bare (110)-oriented molybdenum surface, Hf atom (in C14H20HfO; bonded to O, H and 7 C, and to Mo of the surface) of reacted Hf(MeCp)2Me(OMe) (rearranged), coverage 0.65 per nm² by RPBE ΔSCF on r2SCAN+rVV10 geometries (remark: its lab check passed, but had no case like this; its calibration, in a metal, may not carry over; other products may be lower; less sure for a transition metal in a compound) → core-level Hf 4f7/2 binding energy (from the Fermi level, calibrated to one measured line) 15.24 eV
fluorinated (-111) facet of m-HfO2 (θ_F = 18.3 nm⁻²), surface Hf atom (bonded to 4 F and O, and to 2 N of the adsorbate; 0.3 Å above the adsorbate-free surface's top heavy atom) beside intact adsorbed Sn(NMe2)4, coverage 0.76 per nm² by r2SCAN ΔSCF on r2SCAN+rVV10 geometries (remark: its lab check passed, but had no case like this; the surface is metastable, as it has a lower form; its calibration, in a metal, may not carry over; a bond of the surface opens; less sure, as electrons probably drifted into a level that the hole pulls down; less sure for a transition metal in a compound) → core-level Hf 4f7/2 binding energy (from the vacuum level of the adsorbate-free surface, calibrated to one measured line) 24.61 eV
Si0.5Ge0.5(100) with Si–OH and Ge–H on every dimer, alternating sides along the dimer row, Hf atom (bonded to 4 Cl, and to O of the surface) of intact adsorbed HfCl4, coverage 0.82 per nm² by r2SCAN ΔSCF on r2SCAN+rVV10 geometries (remark: its lab check passed, but had no case like this; one random arrangement of the alloy; its calibration, in a metal, may not carry over; less sure, as electrons probably drifted into a level that the hole pulls down; less sure for a transition metal in a compound) → core-level Hf 4f7/2 binding energy (from the vacuum level of the adsorbate-free surface, calibrated to one measured line) 22.28 eV
hydroxylated α-Al2O3(0001) (5.1 terminal OH/nm², 5.1 bridging OH/nm²), Hf atom (bonded to 4 Cl, and to 2 O of the surface) of intact adsorbed HfCl4, coverage 0.73 per nm² by HSE06 ΔSCF on r2SCAN+rVV10 geometries (remark: its lab check passed, but had no case like this; its calibration, in a metal, may not carry over; a bond of the surface opens; less sure for a transition metal in a compound) → core-level Hf 4f7/2 binding energy (from the vacuum level of the adsorbate-free surface, calibrated to one measured line) 23.67 eV
bare cubic TaN(100), distorted, Hf atom (bonded to 4 N, and to N of the surface) of intact adsorbed Hf(NEtMe)4, coverage 0.65 per nm² by r2SCAN ΔSCF on r2SCAN+rVV10 geometries (remark: its lab check passed, but had no case like this; the thin slab distorts; the surface is metastable, as it has a lower form; the slab is probably too thin, so it may be 0.4 eV off; its calibration, in a metal, may not carry over; less sure for a transition metal in a compound) → core-level Hf 4f7/2 binding energy (from the Fermi level, calibrated to one measured line) 15.89 eV
a-Si2N2O with 1.7 NH2/nm², 3.4 OH/nm² and 3.4 NH/nm², Hf atom (bonded to 4 F, and to 2 N of the surface) of intact adsorbed HfF4, coverage 0.85 per nm² by PBEsol ΔSCF on r2SCAN+rVV10 geometries (remark: its lab check passed, but had no case like this; one small patch, and a learned potential made the glass; the surface is metastable, as it has a lower form; its calibration, in a metal, may not carry over; less sure for a transition metal in a compound) → core-level Hf 4f7/2 binding energy (from the vacuum level of the adsorbate-free surface, calibrated to one measured line) 21.85 eV
Ge(100)-(2×1) slab with one OH at the same end of every dimer in a row and one H at the opposite end, Hf atom (in C11H24HfN3; bonded to 3 N and 5 C, and to O of the surface) of reacted HfCp(NMe2)3 (turned into C11H24HfN3 (with H from the slab, on O)), coverage 0.78 per nm² by HSE06 ΔSCF on r2SCAN+rVV10 geometries (remark: its lab check passed, but had no case like this; its calibration, in a metal, may not carry over; other products may be lower; less sure for a transition metal in a compound) → core-level Hf 4f7/2 binding energy (from the vacuum level of the adsorbate-free surface, calibrated to one measured line) 20.11 eV
a-InGaZnO4 functionalized with OH at 6.9 groups/nm², Hf atom (in Cl2HHfO; bonded to O and 2 Cl, and to 3 O of the surface) of the adsorbed product of the step O-HfCl3* + H2O → O-HfCl2(OH)* + HCl (earlier: HfCl4 binds at O-H and loses Cl as HCl), coverage 0.86 per nm² by HSE06 ΔSCF on r2SCAN+rVV10 geometries (remark: its lab check passed, but had no case like this; one small patch, and a learned potential made the glass; the surface is metastable, as it has a lower form; its calibration, in a metal, may not carry over; the product may have lower forms; less sure for a transition metal in a compound) → core-level Hf 4f7/2 binding energy (from the vacuum level of the adsorbate-free surface, calibrated to one measured line) 21.13 eV
pristine MgO (100) facet, Hf atom (in a molecule with no bond to the surface; bonded to 3 N and 5 C) of intact adsorbed HfCp(NMe2)3, coverage 0.71 per nm² by PBEsol ΔSCF on r2SCAN+rVV10 geometries (remark: its lab check passed, but had no case like this; its calibration, in a metal, may not carry over; less sure for a transition metal in a compound) → core-level Hf 4f7/2 binding energy (from the vacuum level of the adsorbate-free surface, calibrated to one measured line) 20.55 eV